Computed values

With ωB97M-V/SMD//B3LYP-D4, we obtain for H2SO4-mediated Si–O bond hydrolysis in Si(OH)2F–OSiH3 (SiO2 cluster model) in water (associative route in 1 M pre-associated etchant with 3 extra explicit solvent waters) (remark: this method missed its lab check) a free energy of the Si–O bond-breaking transition state TS4 relative to the isolated reactants at 25 °C of 63.7 kJ mol⁻¹ and a G(product complex) − G(separated reactants) at 25 °C of 32.5 kJ mol⁻¹. With transition-state theory on r2SCAN+rVV10, we obtain for the reaction [C4H9S]* + MoCp2H2 → H* + [C4H9S]MoH(C5H5)2 (MoCp2H2 = bis(cyclopentadienyl)dihydridomolybdenum) at a full inhibitor layer of butanethiol (bound by BuSH → C4H9S* + ½ H2; 5.6 per nm²), less one molecule per cell, on clean TiN(100) (supercell area 1.78 nm², p_gas = 10 Pa) (remark: not checked against measurements; other bonds change too; the reference layer relaxed to a lower form; with estimated vibrations) an E_a for desorption of the gaseous product (Arrhenius, 250 °C) of 1.17 eV, a log10 of the product desorption prefactor in s⁻¹ (250 °C) of 19.5 and a log10 of the rate coefficient for desorption of the gaseous product in s⁻¹ at 250 °C of 8.3.